First-principles data

formula & symmetry & system & theory & remark & result \\
\hline
CaLa3Pt2 & Pmc21 & - & SG4 & - & density of states within about 0.4 eV of the Fermi level 0.959 states/eV per atom \\
ZrCoSi & P21/m & - & r2SCAN meta-GGA & doubtful: the average over energy may be far from the value at the Fermi level itself, and can even change the other way & density of states within about 0.4 eV of the Fermi level 0.645 states/eV per atom \\
BaNb$_7$O$_9$ & P4/mmm & - & DFT-LDA & - & density of states within about 0.4 eV of the Fermi level 0.283 states/eV per atom \\
Sr8Pd5Au & I-4 & - & HSE06 hybrid DFT & - & density of states within about 0.4 eV of the Fermi level 0.418 states/eV per atom \\
MgRh$_3$B & Pm$\bar{3}$m & - & GGA-PBEsol & - & density of states within about 0.4 eV of the Fermi level 0.793 states/eV per atom \\
Ba$_5$Bi$_3$ & P6$_3$/mcm & La$_\text{Ba}$ defect (14-fold site), site fraction 1/20 & r2SCAN meta-GGA & - & density of states within about 0.4 eV of the Fermi level 0.502 states/eV per atom \\
TaReSi & P31m & neutral V$_\text{Si}$ defect (9-fold site), supercell of 27 atoms & HSE03 & - & density of states within about 0.4 eV of the Fermi level 0.337 states/eV per atom \\
Pd$_3$Te$_3$Se & Cm & - & rev-vdW-DF2 & - & density of states within about 0.4 eV of the Fermi level 0.520 states/eV per atom \\
Hf3Cu2Zn3 & P-62m & neutral Xe interstitial, 24-atom cell & r2SCAN meta-GGA & - & density of states within about 0.4 eV of the Fermi level 0.547 states/eV per atom \\
ordered Sn$_{0.5}$Si$_{3.5}$C & Cm & neutral Li$_\text{i}$ defect, supercell of 30 atoms & rMS-RPBEl & - & density of states within about 0.4 eV of the Fermi level 0.111 states/eV per atom \\
TiW2Mn & F-43m & Cr substituting for Mn, 1 in 8 & HSE06 hybrid DFT & - & density of states within about 0.4 eV of the Fermi level 0.637 states/eV per atom \\
PdIn$_2$ & I4/mcm & neutral V$_\text{Pd}$ defect, supercell of 24 atoms & HSE06 hybrid DFT & - & density of states within about 0.4 eV of the Fermi level 0.367 states/eV per atom \\
DyCoIn$_5$ & P4/mmm & Cd$_\text{In}$ defect (12-fold site), site fraction 1/20 & r2SCAN meta-GGA & - & density of states within about 0.4 eV of the Fermi level 0.710 states/eV per atom; spin polarisation near the Fermi level -43.21 %; largest spin moment on one atom 4.696 μB \\
Mg$_3$Ru$_3$Ga$_2$B & P$\bar{6}$2m & neutral Mg$_\text{Ru}$ defect, supercell of 27 atoms & optB88-vdW & - & density of states within about 0.4 eV of the Fermi level 0.390 states/eV per atom \\
V$_6$FeIr & Pm$\bar{3}$ & neutral N$_\text{i}$ defect, supercell of 32 atoms & r2SCAN meta-GGA & - & density of states within about 0.4 eV of the Fermi level 0.746 states/eV per atom \\
Mo$_3$B$_2$ & P4/mbm & Mg$_\text{Mo}$ defect (6-fold site), 16.7% Mg doping & LAK & - & density of states within about 0.4 eV of the Fermi level 0.308 states/eV per atom \\
Mg7In4Sn & P-3m1 & - & r2SCAN meta-GGA & - & density of states within about 0.4 eV of the Fermi level 0.318 states/eV per atom \\
TaSi$_2$ & P3$_2$12 & Cu$_\text{Ta}$ defect, site fraction 1/9 & r2SCAN meta-GGA & - & density of states within about 0.4 eV of the Fermi level 0.270 states/eV per atom \\
Pd$_3$PtSi$_4$ & Pm & - & HISS & - & density of states within about 0.4 eV of the Fermi level 0.196 states/eV per atom; energy of mixing from PtSi and PdSi in the Pnma structure -4.759 meV/atom \\
TiCu$_7$Al$_5$ & C2 & Si$_\text{Al}$ defect (next to 6 Cu), site fraction 1/10 & r²SCAN+D3(BJ)-ATM & - & density of states within about 0.4 eV of the Fermi level 0.328 states/eV per atom \\
MgLaRu & P31m & Ni$_\text{Ru}$ defect (next to 3 La and 6 Mg), site fraction 1/9 & r2SCAN meta-GGA & - & density of states within about 0.4 eV of the Fermi level 0.533 states/eV per atom \\
Sn$_5$Ge$_7$ & P3 & Mn$_\text{Sn}$ defect (next to 1 Ge and 3 Sn), site fraction 1/15 & GGA-PBEsol & - & density of states within about 0.4 eV of the Fermi level 0.185 states/eV per atom; spin polarisation near the Fermi level 12.75 %; net spin moment of the cell 3.913 μB; largest spin moment on one atom 3.521 μB \\
MoCo2Ni & I4/mmm & neutral Mo vacancy, 32-atom cell & r2SCAN meta-GGA & - & density of states within about 0.4 eV of the Fermi level 0.941 states/eV per atom; spin polarisation near the Fermi level -32.78 %; net spin moment of the cell 16.18 μB; largest spin moment on one atom 1.559 μB \\
Nb$_2$CSb & R$\bar{3}$m & Sn$_\text{Sb}$ defect, site fraction 1/13 & optB88-vdW & - & density of states within about 0.4 eV of the Fermi level 0.657 states/eV per atom \\